Compound, Space group, Case, Theory, Remark, Result
Mo2WReO12, "I4mm, tetragonal", "+2.4% [001] uniaxial strain, lateral dimensions fixed", SCAN, doubtful, D(E) averaged from about 0.4 eV below to about 0.4 eV above EF 0.141 states/eV per atom
Yb2RbTlS2Se2, R3m, -2.4% biaxial strain in the (0001) plane, DFT (PBEsol), doubtful, D(E) averaged from about 0.2 eV below to about 0.2 eV above EF 1.537 states/eV per atom; strain energy per atom 6.499 meV/atom
Rb2MnTe2, Ibam, -, DFT (PBE), -, total magnetic moment per atom 1.00 Bohr magnetons per atom
AlIn2As2Sb, "Imm2, orthorhombic", under biaxial strain of +2.4% in the (010) plane, PET-OMat-S (machine-learned potential), -, average volume per atom 30.7 Å^3/atom
AlGaN2, "P3m1, trigonal", under biaxial strain of -1.5% in the (0001) plane, DFT (PBE), -, lattice parameter a 3.125 Å; cell length c 15.52 Å; ρ 4.733 g/cm3; mean nearest-neighbour distance 1.915 Å; minimum first-shell distance around Al 1.901 Å; distance from Al to its farthest first-shell neighbor 1.906 Å
Lu2CoZrO6, Fm-3m, -, r2SCAN+rVV10, doubtful, average volume per atom 12.1 Å^3/atom
Mo2SSe3, P-6m2, +1.5% biaxial strain in the (0001) plane, PBE+D3(BJ), -, lattice parameter a 3.293 Å; cell length c 24.99 Å; ρ 6.521 g/cm3; mean nearest-neighbour distance 2.497 Å; minimum first-shell distance around Se 2.531 Å; distance from Se to its farthest first-shell neighbor 2.539 Å
AlSb (aluminum antimonide), -, under biaxial strain of +1% in the (001) plane, DFT (r2SCAN), -, lowest optical-branch frequency at the BZ center (negative for an imaginary mode) 310.6 cm^-1